Computed values

Within PBE0-D3(BJ), the gas-phase reaction ZrCl3(OMe) → ZrCl3 + OMe is found to have a Zr-O bond distance to the departing ligand in the reactant complex of 1.863 angstrom, a cumulative Wiberg-Mayer bond order of the leaving ligand to the remaining fragment of 1.17, a relaxed bond stiffness (inverse compliance) of the bond being cleaved of 469 N/m, a Bader fragment charge of the leaving ligand before dissociation of -0.55 e and a vertical bond dissociation energy, electronic energy only of 507 kJ mol⁻¹.